Q: What does r2SCAN+rVV10 give for Tl₅Te₃ (I4/mcm, No. 140)?
A: The interband ε2 (3 eV) is 23 and the interband ε2 (5 eV) is 6.4.

Q: What does r2SCAN give for Pt₃Ir₃Zr₁₀ (P6̄2m, No. 189)?
A: The interband ε2 (0.5 eV) is 70, the interband ε2 (0.75 eV) is 41, the interband ε2 (1 eV) is 34, the interband ε2 (1.25 eV) is 32, the interband ε2 (1.5 eV) is 30 and the interband ε2 (2 eV) is 25.

Task: estimate the r2SCAN result for Zn₄Pt₁₃La₆ (Im3̄m, No. 229).
Answer: interband ε2 (3 eV) 13 and interband ε2 (5 eV) 9.2

Task: estimate the r2SCAN result for Al₄Ga₂Ba (Cmmm, No. 65).
Answer: interband ε2 (0.5 eV) 65, interband ε2 (0.75 eV) 38, interband ε2 (1 eV) 44, interband ε2 (1.25 eV) 38, interband ε2 (1.5 eV) 40 and interband ε2 (2 eV) 33